a fit to the RPA's screening (on r²SCAN's bands) predicts that triclinic ordered Hf0.25Zr0.75O2 (P1) has an inverse range of the screening of 1.49 Å⁻¹.
a fit to the RPA's screening (on r²SCAN's bands) gives hexagonal In2Se3 (P63mc) an inverse range of the screening of 1.21 Å⁻¹.
a fit to the RPA's screening (on r²SCAN's bands) gives ZrSn2O6 (Cmmm) an inverse range of the screening of 1.41 Å⁻¹.
a fit to the RPA's screening (on r²SCAN's bands) gives tetragonal LiAlS2 (P-4m2) an inverse range of the screening of 1.23 Å⁻¹.